Simulation summary

Calculations on the ligand transfer O* + Hacac → O-H* + acac*, which hands acac to a top Sc atom (originally bonded to 5 O) on bare (111) facet of bixbyite-structured Sc2O3 (1.67 nm² cell) with r²SCAN+rVV10 yield an O-Sc separation at the saddle point (bond formed in the reaction) of 2.46 angstrom, a H-O separation at the saddle point (bond formed in the reaction) of 1.51 angstrom, a H-O separation at the saddle point (bond broken in the reaction) of 1.07 angstrom and a lower bound on the barrier's imaginary frequency along the reaction coordinate at the transition state of 421 1/cm.